First-principles data

## SnCdSSe (Pm)
DFT-LDA results
density of states within about 0.2 eV of the Fermi energy: 0.096 states/eV per atom

## SbGa2P3 (Imm2), at 8 GPa
PET-MAD-S 1.6 (machine-learned potential) results
average volume per atom: 17.1 A^3/atom

## rocksalt SnSb, under uniaxial strain of +2% in the [111] direction
DFT-LDA results
remark: doubtful: the k-mesh, or the interpolation on it, may be too coarse
density of states within about 0.2 eV of the Fermi energy: 0.423 states/eV per atom
average v_F: 14.02 10⁵ m/s

## AuZnAl (F-43m), keeping the PtZnAl lattice
DFT (PBE) results
remark: without LO-TO splitting
maximum zone-center phonon frequency (no LO-TO splitting): 254 cm-1

## ordered SnSe0.25S0.25Te0.5 (P4/mmm)
r²SCAN+rVV10 results
enthalpy of formation: -0.31 eV per atom

## Rb3CoF5 (P4/mbm)
PBE+U results
unit cell dimension a: 7.559 angstrom
c lattice constant: 6.512 angstrom

## rocksalt SnTe
r2SCAN meta-GGA results
K_0: 44 GPa
observed: bulk modulus = 42 GPa (NaCl type, mean cation polyhedral modulus, equals crystal's by symmetry)

## NiRhAl3 (P3m1)
DFT (PBEsol) results
enthalpy of formation: -0.72 eV per atom